Simulation summary

Task: estimate the PBE result for HfMn6Ge6 (P6/mmm).
Answer: maximum local spin moment 2.120 μB

Q: What does vdW-DF2 give for Hf2 Nb1 O8 Ti1 (Cmm2, orthorhombic) (+3% shear strain between [001] and [100])?
A: The maximum local spin moment is 0.440 μB.

Q: What does PBE+U give for Fe11 K1 O17 (R3m, rhombohedral)?
A: The maximum local spin moment is 4.290 μB.

Q: What does PBE give for RuFe2BC (Pnnm)?
A: The maximum local spin moment is 2.000 μB.